DFT results

Compound & Symmetry & System & Functional & Remark & Magnetic moment [μB/atom] & measured \\
\hline
La2FeZnO6 & R-3, #148 & at 10 GPa & AM05 & - & 0.20 & - \\
L12 MnPt3 & Pm-3m & -1.6% biaxial strain in the (110) plane & HLE17 & - & 1.22 & unstrained MnPt3 (Cu3Au type, Pm-3m): saturation moment per atom = 1.03 μB (77 K) \\
PdCo8 & I4/mmm, #139 & - & HSE06 hybrid DFT & doubtful: it relaxed to a cell whose proportions differ from the given one's by over 8% & 1.82 & - \\
SrVF6 & R-3m, #166 & - & HSE06 hybrid DFT & - & 0.12 & - \\
MnAgGa & P6_3/mmc, #194 & - & r2SCAN meta-GGA & - & 1.29 & - \\
Ba3Cr2S6 & I4/mmm, #139 & - & r2SCAN meta-GGA & - & 0.55 & - \\
FeCu4In & F-43m & - & DFT-LDA & not the ground state & 0.46 & - \\
TiCo2In & Fm-3m & - & PBEsol+SOC & - & 0.26 & - \\
FeCo3Pd2 & P2/m, #10 & at the lattice parameters of FeCo3Ni2 & optB86b-vdW & - & 1.29 & - \\
V3MoS5Se3 & P3m1, #156 & - & r2SCAN meta-GGA & - & 0.24 & - \\
PdNiF6 & R-3 & +0.75% shear strain between [0001] and [11-20] & r2SCANh & - & 0.25 & unstrained PdNiF6 (LiSbF6 type, R-3): saturation moment per atom = 0.177 μB (4.2 K, magnetization vs 1/H) \\
Fe2Ni & Fd-3m, #227 & - & HSE06 hybrid DFT & - & 2.18 & - \\
BiFeO3 & R-3c, #167 & - & PBEsol+SOC & - & 0.76 & BiFeO3 (perovskite): saturation moment per atom = 0.01 μB (in a saturating field, 5 K, weak ferromagnetism of canted antiferromagnet, epitaxial film, SQUID magnetometry) \\
Co3Cu & P4/mmm, #123 & - & r2SCAN meta-GGA & - & 1.36 & - \\
FeIr3 & P4/mmm, #123 & - & PBEsol+SOC & - & 0.00 & - \\
CaNi4O8 & R-3m, #166 & +1.5% (0001) biaxial strain, out-of-plane dimension fixed & r2SCAN meta-GGA & - & 0.15 & - \\
CoNi2Ga & P4/mmm & -3% uniaxial strain along [001] & OFR2 & - & 0.51 & - \\
NiGa2S4 & C2/m, #12 & uniaxial ε_[010] = -4.5%, ε_⊥ = 0 & optB88-vdW+U & - & 0.00 & - \\
Cs2MoF5 & P4/mmm & - & HISS & not the ground state & 0.38 & - \\
PtNO2F6 & Cmmm & at 1.5 GPa & HSE06+D3(BJ) & - & 0.10 & - \\
CsCl-type NiMn & - & - & DFT-LDA & - & 2.13 & - \\
CaMn2As2 & P-3m1, #164 & - & DFT (PBEsol) & not the ground state & 0.87 & - \\
Cu2InCoSe4 & I-42m, #121 & - & DFT (PBEsol) & - & 0.29 & - \\
V2Sn3S7Se3 & P3m1 & - & TASK & - & 0.13 & - \\